Simulation summary

According to SevenNet-0 (machine-learned potential), substitutional Nb on the Sn site ($\mathrm{Nb_{Sn}}$) in Ti$_{3}$Sn (#221) (1/8 substitution) has an energy of substitution of 1.66 eV.

At the PBEsol level, substitutional Ga on the Cd site ($\mathrm{Ga_{Cd}}$) in CdZn$_{3}$O$_{4}$ (#121) (1/4 substitution) shows an energy of substitution of -1.57 eV.

According to PBEsol, substitutional Hg on the Cu site ($\mathrm{Hg_{Cu}}$) in Sr$_{3}$Cu$_{2}$Zn$_{2}$As$_{4}$ (#164) (1/6 substitution) has an energy of substitution of 0.81 eV.

At the BEEF-vdW level, Mn substituting for Cu in delafossite CuInO2 (R-3m) (1 in 7) shows an energy of substitution of -0.34 eV.

According to PBEsol, Mo substituting for Ti in ScHfTi2Sb2 (I4mm) (1 in 10) has an energy of substitution of 0.51 eV.

According to r2SCAN, substitutional Nb on the Ti site ($\mathrm{Nb_{Ti}}$) in Hf$_{3}$TiAs$_{4}$ (#156) (1/4 substitution) has an energy of substitution of 1.03 eV.

At the r2SCAN level, substitutional Ti on the Zr site ($\mathrm{Ti_{Zr}}$) (7-fold site) in Zr$_{5}$Te$_{4}$ (#87) (1/15 substitution) shows an energy of substitution of 0.53 eV.

At the r2SCAN level, substitutional Sc on the Ti site ($\mathrm{Sc_{Ti}}$) in TiIrSi (#62) (1/8 substitution) shows an energy of substitution of -0.39 eV.

At the SOGGA level, Pt substituting for Ru in Nb4VRu (P4/mmm) (1 in 4) shows an energy of substitution of -0.13 eV.

At the PET-OMAD-S (machine-learned potential) level, substitutional C on the As site ($\mathrm{C_{As}}$) (site 2 of 2) in In$_{4}$PAs$_{2}$Sb (#82) (1/8 substitution) shows an energy of substitution of 3.22 eV.

At the r2SCAN+SOC level, substitutional Zr on the Ta site ($\mathrm{Zr_{Ta}}$) (site 2 of 3) in TiTa$_{5}$Al$_{2}$C$_{4}$ (#164) (1/20 substitution) (remark: doubtful: it includes the strain energy of another functional's geometry) shows an energy of substitution of -0.26 eV.

At the r2SCAN level, substitutional Nb on the Zr site ($\mathrm{Nb_{Zr}}$) in K$_{2}$ZrTaO$_{6}$ (#225) (1/4 substitution) shows an energy of substitution of -0.45 eV.

At the r2SCAN level, substitutional Al on the Sn site ($\mathrm{Al_{Sn}}$) (2-fold site) in Sn$_{2}$InSbSe$_{5}$ (#4) (1/8 substitution) (remark: doubtful: it includes the strain energy of another functional's geometry) shows an energy of substitution of -0.05 eV.

According to PBEsol, substitutional Sb on the Si site ($\mathrm{Sb_{Si}}$) in pyrochlore indium disilicate (1/8 substitution) has an energy of substitution of 5.57 eV.

At the r2SCAN level, substitutional Al on the Ag site ($\mathrm{Al_{Ag}}$) in CuAl2-type AgIn$_{2}$ (1/8 substitution) shows an energy of substitution of 0.24 eV.

At the HSE06 level, substitutional Au on the Co site ($\mathrm{Au_{Co}}$) in Co$_{2}$B (dicobalt boride) (#140) (1/16 substitution) (remark: doubtful: the cell isn't fully relaxed) shows an energy of substitution of 0.94 eV.

According to r2SCAN, substitutional Fe on the Pd site ($\mathrm{Fe_{Pd}}$) (site 1 of 3) in Pd$_{3}$CuSe$_{6}$ (#146) (1/12 substitution) (remark: doubtful) has an energy of substitution of 0.63 eV.

According to LDA, substitutional Mn on the Ti site ($\mathrm{Mn_{Ti}}$) in ZrTi$_{2}$V$_{3}$C$_{6}$ (#12) (1/4 substitution) (remark: doubtful: it includes the strain energy of another functional's geometry) has an energy of substitution of 3.21 eV.

According to PBEsol, substitutional Au on the Co site ($\mathrm{Au_{Co}}$) (site 3 of 3) in Mn$_{2}$Fe$_{9}$Co$_{5}$ (#123) (1/10 substitution) has an energy of substitution of 1.21 eV.

According to PBEsol, Fe substituting for Ru in Ru2B3 (P63/mmc) (1 in 16) has an energy of substitution of 0.34 eV.

At the LDA level, substitutional Sn on the Ga site ($\mathrm{Sn_{Ga}}$) in Ag$_{2}$Ga$_{2}$S$_{3}$Te (#5) (1/8 substitution) (remark: doubtful: it includes the strain energy of another functional's geometry) shows an energy of substitution of 1.43 eV.

At the HSE06 level, substitutional Hg on the In site ($\mathrm{Hg_{In}}$) in Ca$_{5}$In$_{2}$ (#15) (1/8 substitution) shows an energy of substitution of 0.25 eV.

At the HSE06 level, substitutional Ru on the Si site ($\mathrm{Ru_{Si}}$) in C40 chromium disilicide (1/18 substitution) shows an energy of substitution of 2.74 eV.

At the r2SCAN level, substitutional P on the N site ($\mathrm{P_{N}}$) (site 2 of 2) in Sc$_{5}$MoN$_{6}$ (#12) (1/18 substitution) shows an energy of substitution of 3.49 eV.